Relaxed structures from a DFT study of B on C's site at the Si core of the 90° Shockley partial in SiC (F-43m)

They can include metastable forms and reference structures, such as a clean host or a free molecule. Learned potentials proposed many of the starting structures, and made any amorphous part.

The defect in the dipole's cell (BC287Si288, charge -1), relaxed in r2SCAN:
576
Lattice="15.0888 -15.1411 0.0158 16.9147 15.1411 -0.0209 0 0 12.3218" pbc="T T T"
Si 13.836 -9.778 0.008
C 8.443 -7.885 0.015
C 15.647 -5.364 0.005
C 20.928 -5.381 0.006
Si 22.7 -4.787 0.022
Si 6.602 -4.688 0.014
Si 17.432 -4.734 0.003
C 22.754 -2.901 0.023
C 27.844 -2.918 0.007
C 17.543 -2.845 0
Si 2.87 -2.196 0.01
C 2.611 -0.308 0.031
C 14.302 -0.313 0.004
Si 0.809 0.32 0.003
Si 6.045 0.367 0.009
C 16.28 2.212 -0.002
C 27.267 2.157 0.005
Si 18.079 2.842 -0.006
Si 29.044 2.83 -0.007
Si 12.821 2.894 0.001
C 18.153 4.733 0
C 23.548 4.681 0.028
C 12.866 4.763 0.005
Si 25.352 5.334 0.004
Si 14.627 5.376 0.003
Si 19.949 5.355 0.004
C 9.339 7.241 -0.003
C 14.634 7.255 0.005
C 19.964 7.252 0.002
Si 11.102 7.85 0.019
Si 16.399 7.887 0
Si 21.755 7.89 0.007
C 11.08 9.714 0.047
C 16.36 9.774 -0.005
C 21.726 9.789 -0.005
Si 12.826 10.354 0.005
Si 18.125 10.409 -0.008
C 18.025 12.298 -0.016
Si 14.469 12.907 -0.018
Si 10.915 0.488 0.149
Si 23.544 2.758 0.065
Si 24.523 -2.324 0.17
C 25.056 -0.5 0.606
Si 8.81 0.48 1.166
C 26.59 -0.494 1.316
B 9.427 -2.708 1.424
C 13.051 -12.937 1.546
Si 14.814 -12.296 1.549
C 14.738 -10.407 1.548
C 20.029 -10.366 1.53
Si 16.505 -9.771 1.546
C 11.132 -7.891 1.546
C 16.491 -7.885 1.545
C 21.775 -7.882 1.537
Si 12.928 -7.251 1.547
Si 18.261 -7.25 1.543
Si 23.545 -7.295 1.55
C 12.969 -5.353 1.547
C 18.294 -5.369 1.543
C 7.534 -5.32 1.547
Si 20.067 -4.753 1.545
Si 9.369 -4.67 1.5
Si 14.771 -4.728 1.546
C 20.152 -2.869 1.539
C 14.888 -2.836 1.548
Si 16.699 -2.205 1.539
Si 11.362 -2.14 1.526
C 22.173 -0.382 1.489
C 16.941 -0.318 1.526
Si 18.762 0.31 1.498
Si 30.172 0.311 1.51
C 3.258 2.229 1.532
C 13.655 2.228 1.542
C 18.961 2.199 1.528
C 8.448 2.312 1.464
Si 20.794 2.804 1.533
Si 4.981 2.904 1.515
Si 10.196 2.94 1.524
Si 15.427 2.852 1.541
C 15.497 4.739 1.542
C 20.844 4.707 1.542
C 26.244 4.665 1.538
C 10.218 4.793 1.538
Si 6.696 5.4 1.507
Si 11.987 5.378 1.544
Si 17.274 5.369 1.54
C 22.662 7.245 1.549
C 17.289 7.26 1.541
Si 13.746 7.871 1.547
Si 19.07 7.892 1.54
C 13.712 9.749 1.548
C 19.037 9.787 1.535
Si 15.461 10.394 1.536
Si 20.819 10.432 1.534
C 15.367 12.28 1.523
Si 17.107 12.929 1.523
C 16.884 14.82 1.518
Si 11.132 -9.802 1.551
Si 7.539 -7.23 1.558
C 23.542 -5.446 1.558
Si 25.291 -4.839 1.625
C 3.815 -2.812 1.554
Si 21.925 -2.272 1.553
Si 26.965 -2.33 1.554
Si 5.608 -2.146 1.567
C 5.333 -0.254 1.609
C 11.785 -0.277 1.597
Si 3.481 0.342 1.562
Si 13.512 0.336 1.563
Si 26.269 2.729 1.551
Si 22.652 5.329 1.567
C 11.987 7.242 1.556
C 25.263 -2.996 1.714
C 24.384 2.107 1.656
Si 23.921 0.233 1.869
C 9.089 -0.252 2.914
Si 8.59 -2.103 3.041
C 29.276 -0.337 3.01
Si 21.341 0.269 3.018
Si 27.401 0.265 2.963
Si 7.579 2.943 3.012
C 7.578 4.801 3.041
C 15.713 -12.927 3.088
Si 17.464 -12.287 3.091
C 12.051 -10.424 3.088
C 17.394 -10.402 3.086
Si 13.834 -9.781 3.086
Si 19.149 -9.761 3.08
C 8.442 -7.886 3.095
C 13.824 -7.888 3.085
C 19.131 -7.888 3.082
Si 15.607 -7.255 3.084
Si 20.895 -7.275 3.079
Si 10.241 -7.23 3.087
C 15.648 -5.366 3.084
C 20.904 -5.416 3.084
C 10.265 -5.323 3.079
Si 22.669 -4.846 3.091
Si 12.08 -4.698 3.086
Si 17.432 -4.735 3.083
Si 6.652 -4.633 3.088
C 22.677 -3.02 3.089
C 27.847 -2.904 3.102
C 12.199 -2.802 3.107
C 17.54 -2.847 3.08
C 6.612 -2.671 3.108
Si 2.863 -2.199 3.088
Si 14.032 -2.194 3.096
Si 19.327 -2.224 3.077
C 2.619 -0.307 3.086
C 14.31 -0.307 3.115
C 19.549 -0.335 3.056
Si 0.822 0.322 3.069
Si 10.866 0.348 3.09
Si 16.108 0.322 3.087
C 11.015 2.243 3.062
C 16.288 2.212 3.078
C 21.659 2.156 3.096
C 27.243 2.163 3.064
C 5.82 2.352 3.067
Si 18.087 2.841 3.073
Si 29.032 2.819 3.06
Si 12.789 2.855 3.076
C 12.846 4.737 3.084
C 18.159 4.735 3.078
C 23.545 4.681 3.128
Si 25.353 5.331 3.086
Si 9.341 5.397 3.073
Si 14.617 5.362 3.082
Si 19.956 5.358 3.082
C 14.627 7.245 3.085
C 9.337 7.252 3.082
C 19.974 7.263 3.08
Si 11.106 7.845 3.102
Si 16.395 7.882 3.08
Si 21.77 7.906 3.083
C 11.09 9.699 3.129
C 16.357 9.77 3.076
C 21.756 9.827 3.076
Si 12.825 10.357 3.094
Si 18.122 10.406 3.073
C 18.02 12.295 3.064
Si 14.463 12.916 3.055
Si 6.014 0.499 3.215
Si 23.533 2.759 3.185
Si 24.357 -2.348 3.267
C 23.846 -0.514 3.731
Si 8.106 0.519 4.257
C 22.306 -0.502 4.404
C 26.733 -0.381 4.547
C 13.037 -12.94 4.621
Si 14.808 -12.301 4.626
C 14.734 -10.411 4.627
C 20.028 -10.363 4.629
Si 11.151 -9.782 4.63
Si 16.503 -9.775 4.626
C 11.144 -7.881 4.625
C 16.489 -7.888 4.625
C 21.777 -7.88 4.62
Si 18.258 -7.255 4.622
Si 23.546 -7.285 4.637
Si 7.546 -7.226 4.634
Si 12.936 -7.247 4.625
C 12.976 -5.354 4.622
C 18.289 -5.376 4.623
C 23.544 -5.429 4.644
C 7.55 -5.298 4.631
Si 20.061 -4.767 4.622
Si 9.37 -4.656 4.617
Si 14.777 -4.729 4.624
C 20.138 -2.893 4.621
C 3.793 -2.832 4.628
C 14.899 -2.841 4.628
C 9.404 -2.728 4.646
Si 21.908 -2.329 4.611
Si 26.959 -2.273 4.631
Si 11.299 -2.155 4.647
Si 16.703 -2.205 4.623
Si 5.563 -2.149 4.628
C 16.946 -0.318 4.623
Si 3.416 0.334 4.645
Si 13.438 0.337 4.646
Si 18.744 0.315 4.604
Si 30.152 0.308 4.569
C 3.252 2.229 4.621
C 13.637 2.222 4.621
C 18.95 2.205 4.617
C 8.433 2.332 4.555
Si 15.422 2.845 4.617
Si 20.776 2.82 4.621
Si 26.339 2.808 4.637
Si 4.978 2.908 4.618
Si 10.191 2.902 4.598
C 15.492 4.734 4.621
C 20.84 4.72 4.627
C 26.28 4.71 4.621
C 10.214 4.77 4.61
Si 22.648 5.344 4.648
Si 6.698 5.399 4.592
Si 11.982 5.369 4.626
Si 17.273 5.364 4.619
C 11.986 7.236 4.638
C 17.287 7.255 4.62
C 22.664 7.26 4.63
Si 13.746 7.866 4.627
Si 19.068 7.886 4.619
C 13.714 9.741 4.627
C 19.032 9.779 4.614
Si 15.46 10.395 4.615
Si 20.812 10.422 4.613
C 15.366 12.285 4.602
Si 17.107 12.931 4.601
C 16.885 14.823 4.583
Si 25.3 -4.827 4.683
C 25.278 -2.975 4.739
C 5.157 -0.282 4.681
C 11.582 -0.266 4.695
C 24.557 2.141 4.741
Si 24.988 0.26 4.953
C 7.821 -0.28 5.966
Si 21.514 0.26 6.049
Si 8.325 -2.137 6.097
C 19.638 -0.338 6.103
C 29.359 -0.341 6.125
Si 27.566 0.263 6.081
C 21.691 2.158 6.138
C 5.871 2.258 6.144
Si 7.585 2.938 6.103
C 7.576 4.794 6.129
Si 9.342 5.386 6.148
C 18.023 12.297 6.147
Si 14.468 12.907 6.143
C 15.707 -12.928 6.169
Si 17.457 -12.286 6.171
C 12.055 -10.418 6.171
C 17.394 -10.398 6.167
Si 13.837 -9.779 6.169
Si 19.147 -9.743 6.161
C 8.444 -7.88 6.177
C 13.826 -7.885 6.167
C 19.137 -7.869 6.162
Si 15.609 -7.255 6.166
Si 20.906 -7.255 6.161
Si 10.244 -7.238 6.163
C 15.649 -5.365 6.166
C 20.928 -5.381 6.166
C 10.274 -5.329 6.151
Si 22.7 -4.787 6.183
Si 6.603 -4.69 6.17
Si 12.092 -4.714 6.161
Si 17.434 -4.734 6.164
C 22.754 -2.901 6.184
C 27.843 -2.918 6.168
C 6.521 -2.8 6.168
C 12.2 -2.823 6.162
C 17.545 -2.845 6.163
Si 2.868 -2.197 6.172
Si 14.036 -2.199 6.163
Si 19.34 -2.221 6.153
C 2.609 -0.309 6.191
C 14.297 -0.314 6.165
Si 0.808 0.32 6.164
Si 16.094 0.322 6.153
Si 6.048 0.36 6.176
C 16.279 2.211 6.159
C 27.267 2.157 6.166
C 11.07 2.347 6.154
Si 18.079 2.842 6.155
Si 23.544 2.759 6.226
Si 29.044 2.829 6.154
Si 12.822 2.896 6.16
C 18.153 4.734 6.161
C 23.549 4.684 6.189
C 12.866 4.764 6.166
Si 25.353 5.335 6.164
Si 14.628 5.376 6.163
Si 19.95 5.356 6.165
C 9.339 7.242 6.158
C 14.634 7.255 6.167
C 19.966 7.254 6.163
Si 11.103 7.851 6.18
Si 16.399 7.887 6.16
Si 21.757 7.891 6.167
C 11.08 9.714 6.208
C 16.36 9.774 6.157
C 21.729 9.791 6.157
Si 12.826 10.354 6.166
Si 18.125 10.409 6.153
Si 24.523 -2.324 6.33
Si 10.914 0.498 6.297
C 25.056 -0.5 6.766
Si 8.812 0.506 7.328
C 26.59 -0.494 7.477
C 9.411 -2.73 7.608
C 22.174 -0.382 7.65
C 8.447 2.322 7.626
C 13.052 -12.938 7.706
Si 14.814 -12.296 7.71
C 14.739 -10.408 7.708
C 20.028 -10.365 7.69
Si 11.133 -9.803 7.711
Si 16.506 -9.772 7.707
C 11.133 -7.889 7.706
C 16.493 -7.886 7.705
C 21.774 -7.88 7.698
Si 12.931 -7.253 7.707
Si 18.262 -7.251 7.704
Si 23.545 -7.294 7.711
Si 7.547 -7.226 7.719
C 12.97 -5.354 7.707
C 18.295 -5.369 7.704
C 23.542 -5.445 7.72
C 7.55 -5.295 7.708
Si 20.068 -4.754 7.706
Si 9.371 -4.658 7.668
Si 14.774 -4.73 7.706
C 20.154 -2.869 7.7
C 3.818 -2.812 7.715
C 14.885 -2.837 7.709
Si 21.927 -2.272 7.714
Si 26.965 -2.33 7.715
Si 11.339 -2.154 7.688
Si 16.699 -2.205 7.7
Si 5.608 -2.144 7.728
C 16.939 -0.318 7.688
Si 3.477 0.342 7.723
Si 13.499 0.326 7.721
Si 18.762 0.311 7.659
Si 30.172 0.31 7.671
C 3.257 2.229 7.692
C 13.647 2.22 7.702
C 18.961 2.2 7.689
Si 26.269 2.729 7.712
Si 15.424 2.848 7.701
Si 20.795 2.806 7.694
Si 4.98 2.904 7.675
Si 10.199 2.945 7.686
C 15.495 4.736 7.703
C 20.846 4.71 7.703
C 26.244 4.667 7.699
C 10.218 4.796 7.699
Si 22.655 5.332 7.728
Si 6.695 5.404 7.668
Si 11.987 5.379 7.706
Si 17.274 5.368 7.702
C 11.987 7.243 7.717
C 17.289 7.259 7.701
C 22.667 7.254 7.71
Si 13.746 7.871 7.708
Si 19.07 7.891 7.701
C 13.711 9.748 7.709
C 19.038 9.787 7.696
Si 15.46 10.394 7.697
Si 20.82 10.432 7.696
C 15.366 12.279 7.684
Si 17.104 12.929 7.684
C 16.882 14.82 7.678
Si 25.291 -4.839 7.786
C 5.327 -0.256 7.771
C 11.756 -0.299 7.752
C 24.384 2.108 7.817
C 25.263 -2.995 7.875
Si 23.921 0.233 8.03
C 9.089 -0.272 9.053
Si 27.401 0.264 9.124
C 15.712 -12.927 9.249
C 12.052 -10.427 9.247
C 17.394 -10.402 9.247
Si 13.835 -9.783 9.247
Si 19.149 -9.76 9.241
C 13.826 -7.889 9.245
C 19.131 -7.887 9.243
Si 15.609 -7.257 9.245
Si 20.895 -7.274 9.241
Si 10.24 -7.23 9.244
C 15.65 -5.367 9.244
C 20.904 -5.416 9.246
C 10.26 -5.306 9.229
Si 12.083 -4.704 9.247
Si 17.433 -4.735 9.243
C 17.542 -2.848 9.239
C 6.639 -2.668 9.25
Si 2.86 -2.199 9.247
Si 19.329 -2.224 9.237
Si 8.607 -2.106 9.177
C 2.616 -0.307 9.245
C 19.55 -0.335 9.217
C 29.276 -0.337 9.171
Si 0.819 0.322 9.23
Si 16.104 0.322 9.247
Si 21.342 0.269 9.179
C 11.014 2.237 9.221
C 16.286 2.211 9.239
C 27.243 2.162 9.225
C 5.818 2.356 9.227
Si 18.086 2.84 9.234
Si 29.033 2.818 9.22
Si 7.576 2.949 9.174
Si 12.788 2.852 9.238
C 12.845 4.734 9.244
C 18.158 4.735 9.239
C 7.577 4.805 9.202
Si 25.353 5.331 9.247
Si 9.341 5.398 9.235
Si 14.616 5.361 9.243
Si 19.956 5.359 9.243
C 14.627 7.244 9.246
C 9.337 7.252 9.243
C 19.976 7.264 9.24
Si 16.394 7.881 9.241
Si 21.772 7.908 9.246
C 16.357 9.769 9.237
C 21.76 9.83 9.236
Si 18.122 10.406 9.234
C 18.018 12.295 9.223
Si 14.463 12.916 9.216
Si 17.463 -12.287 9.252
C 8.443 -7.883 9.256
Si 22.669 -4.846 9.253
Si 6.654 -4.632 9.256
C 22.678 -3.02 9.25
C 27.846 -2.904 9.263
C 12.17 -2.806 9.256
Si 14.026 -2.194 9.252
C 14.299 -0.308 9.273
Si 10.863 0.343 9.257
C 21.659 2.157 9.257
Si 23.533 2.76 9.346
C 23.546 4.683 9.289
Si 11.106 7.845 9.263
C 11.089 9.699 9.29
Si 12.825 10.357 9.255
Si 24.358 -2.348 9.428
Si 6.008 0.502 9.371
C 23.846 -0.514 9.892
Si 8.099 0.517 10.407
C 22.306 -0.502 10.565
C 9.401 -2.737 10.749
C 26.733 -0.381 10.709
Si 30.152 0.308 10.731
C 8.435 2.328 10.705
C 16.885 14.823 10.744
C 13.037 -12.94 10.782
Si 14.808 -12.301 10.788
C 14.734 -10.411 10.789
C 20.027 -10.361 10.79
Si 11.152 -9.784 10.787
Si 16.503 -9.774 10.787
C 11.145 -7.885 10.777
C 16.489 -7.888 10.786
C 21.777 -7.88 10.782
Si 18.258 -7.255 10.783
Si 23.546 -7.285 10.799
Si 7.546 -7.227 10.799
Si 12.936 -7.249 10.784
C 12.977 -5.355 10.78
C 18.289 -5.376 10.784
C 23.544 -5.429 10.806
C 7.549 -5.299 10.794
Si 20.061 -4.767 10.784
Si 25.3 -4.828 10.845
Si 9.37 -4.659 10.787
Si 14.777 -4.729 10.783
C 20.138 -2.893 10.781
C 3.793 -2.831 10.778
C 14.901 -2.841 10.78
Si 21.908 -2.329 10.772
Si 26.959 -2.273 10.793
Si 11.294 -2.161 10.818
Si 16.704 -2.205 10.779
Si 5.563 -2.146 10.787
C 5.153 -0.279 10.836
C 16.944 -0.319 10.781
Si 3.414 0.335 10.804
Si 13.435 0.335 10.812
Si 18.743 0.315 10.763
C 3.25 2.23 10.781
C 13.636 2.22 10.782
C 18.95 2.205 10.777
Si 15.421 2.845 10.779
Si 20.775 2.82 10.782
Si 26.339 2.808 10.797
Si 4.976 2.911 10.779
Si 10.192 2.898 10.76
C 15.492 4.734 10.782
C 20.839 4.72 10.788
C 26.28 4.71 10.781
C 10.214 4.767 10.77
Si 22.648 5.343 10.81
Si 6.697 5.399 10.755
Si 11.982 5.368 10.787
Si 17.273 5.364 10.78
C 11.985 7.235 10.799
C 17.287 7.255 10.78
C 22.664 7.26 10.791
Si 13.746 7.866 10.788
Si 19.068 7.886 10.781
C 13.714 9.741 10.788
C 19.032 9.779 10.773
Si 15.46 10.395 10.776
Si 20.813 10.423 10.775
C 15.366 12.285 10.762
Si 17.107 12.931 10.762
C 25.278 -2.975 10.9
C 11.577 -0.271 10.858
C 24.557 2.141 10.902
Si 24.988 0.259 11.114
C 7.804 -0.259 12.101
Si 8.3 -2.123 12.235
Si 21.514 0.26 12.209
Si 27.567 0.263 12.242
C 15.707 -12.928 12.33
Si 17.457 -12.286 12.332
C 12.055 -10.417 12.331
C 17.393 -10.398 12.328
Si 19.147 -9.743 12.323
C 13.824 -7.884 12.327
C 19.136 -7.869 12.324
Si 15.607 -7.253 12.327
Si 20.906 -7.255 12.322
Si 10.247 -7.245 12.318
C 10.283 -5.358 12.296
Si 12.089 -4.711 12.321
C 6.495 -2.799 12.312
C 12.232 -2.822 12.311
Si 14.042 -2.201 12.319
Si 19.339 -2.221 12.314
C 19.637 -0.338 12.263
C 29.359 -0.341 12.286
Si 16.095 0.322 12.313
C 21.69 2.157 12.298
C 5.867 2.263 12.303
C 11.069 2.341 12.314
Si 7.587 2.929 12.264
C 7.577 4.789 12.288
Si 9.342 5.384 12.309
